We ran r2SCAN+U on B1 Ni1 O4 Zn1 (Pnma, orthorhombic) and found that its mean atomic volume is 9 A^3/atom. When Lu2 O5 Zn2 (P2₁/c, monoclinic) is calculated with r2SCAN, the mean atomic volume is 13 A^3/atom.